Simulation summary

According to r²SCAN, half-Heusler TiPtGe in F-43m (biaxial ε_∥ = +0.8%, (001) plane) has a lowest zone-center optical phonon frequency (negative if imaginary) of 193.8 cm⁻¹. According to WC, cubic Ca2ZnGa in Fm-3m has a formation enthalpy of -0.4 eV per atom. At the LDA level, CaCuAs in P63/mmc (remark: doubtful: the average over energy may be far from the value at the Fermi level itself, and can even change the other way) shows a DOS near E_F (about ±0.2 eV) of 0.176 states/eV per atom. At the GGA-PBEsol level, tetragonal RaAuSeF in P4/nmm (biaxially strained by -1.5% in the (110) plane, cell otherwise fixed) shows a strain energy of 3.987 meV/atom and a mean in-plane stress σ_∥ (positive = tensile) of -1.976 GPa. According to HSE, orthorhombic GaB4As4Sb in Imm2 has a calculated smallest direct gap of 0.717 eV and a directionally averaged hole effective mass (harmonic mean) of 0.230 m₀. According to LDA, orthorhombic AuAgCu in Imm2 has a formation enthalpy of 0.0 eV per atom. According to PET-OMAD-S (machine-learned potential), rhombohedral Ti4ZrV3C4 in R3m has a formation enthalpy of -0.6 eV per atom. At the LDA level, zinc-blende BeSe in F-43m shows a static relative permittivity of 8.